Sr2NdRuO6 (P21/c) (temperature: 1000) was studied in self-consistent phonons (a learned potential corrected by r2SCAN, on DFT's structure as the potential relaxed it when warm), where its lowest static phonon frequency in the supercell at 1000 K (SCPH, r2SCAN-corrected potential) equals 44 1/cm, its lowest static phonon frequency among unit-cell-doubling modes at 1000 K from SCPH using an r²SCAN-corrected interatomic potential equals 44 1/cm, its static SCPH frequency of the lowest zone-center optical mode at 1000 K using an r2SCAN-corrected MLIP equals 62 1/cm, its SCPH static frequency of the lowest Γ-point optical mode (if polar) at 1000 K with an r2SCAN-corrected MLIP equals 62 1/cm, its anharmonicity score σ^A with quantum zero-point fluctuations at 1000 K from SCPH using an r2SCAN-corrected machine-learned potential equals 0.38 and its V(1000 K) from SCPH with an ML potential corrected to r²SCAN equals 14.84 Å^3/atom.
MgFeCrO4 (Imma) (start: r²SCAN) was studied in G0W0 from r2SCAN, where its r2SCAN+G0W0 band gap equals 2.21 eV, its spin-conserving Eg^dir (G0W0/r²SCAN) equals 2.21 eV, its exchange splitting of the conduction band minimum from G0W0 on top of r2SCAN equals 1.78 eV and its valence band edge spin splitting (G0W0 on r2SCAN) equals 0.71 eV.
La2TiN3 (Immm) was studied in r2SCAN, where its bulk modulus B equals 148 GPa.
AgRhS2 (R3m) was studied in r2SCAN, where its calculated E_gap equals 0.81 eV.
Within r2SCAN, intermetallic Ca2PdGa3 (Cm, no. 8) is found to have an enthalpy of formation of -0.70 eV/atom.
Within r2SCAN, the (110) surface plane of Ru5ZnSi4 (ruthenium zinc silicide) (P4/mmm, no. 123) is found to have a vacuum work function of 4.85 eV.
Within r2SCAN, Ag2ZrTeO6 (R-3) is found to have a density of 7.16 g/cm³, an energy above the lowest-energy combination of other phases of 2 meV per atom and an E_coh per atom of 4.67 eV/atom.
W2B (I4/m) was studied in r2SCAN, where its α²F-weighted log-average phonon energy from r2SCAN equals 20.0 meV, its r2SCAN London penetration depth λL in the clean limit equals 46 nm, its coherence length ξ of the defect-free superconductor calculated with the r2SCAN functional equals 77 nm, its superconducting gap variation over the Fermi surface (r2SCAN) equals 36 % and its electron–phonon coupling constant times mean square phonon energy in r2SCAN equals 522 meV².
Within PBEsol+DMFT at 600 K with a fixed double counting, paramagnetic, intermetallic NbCrCo (Amm2, no. 38) is found to have a DMFT spectral gap in the paramagnetic state of 0.0 eV, an effective mass enhancement from dynamical mean-field theory of 1.30, a linear specific-heat coefficient γ (DMFT, per f.u.) of 12.4 mJ/(mol K²), a largest single-axis instantaneous local moment from dynamical mean-field theory of 2.15 μB and a largest PM-state long-lived site magnetic moment along one axis calculated with DMFT of 0.60 μB.
Within r2SCAN+rVV10, GaS (gallium sulfide) (R-3m, no. 166) is found to have an enthalpy of formation of -0.77 eV/atom. Measurements on GaS (P63/mmc) find a formation enthalpy of -46.4 kcal/mol, or -1.01 eV/atom (298 K, combustion calorimetry).
Within r2SCAN, Fe3B2 (iron boride) (P4/mbm, no. 127) is found to have an enthalpy of formation of -0.25 eV/atom.
Within PBEsol+DMFT at 600 K with a fixed double counting, paramagnetic, intermetallic Co3Ru (P-6m2, no. 187) is found to have a DMFT spectral gap in the paramagnetic state of 0.0 eV, an effective mass enhancement from dynamical mean-field theory of 1.93, a linear specific-heat coefficient γ (DMFT, per f.u.) of 49.6 mJ/(mol K²), a DMFT instantaneous local magnetic moment of 1.635 μB and a DMFT persistent local moment of 0.77 μB.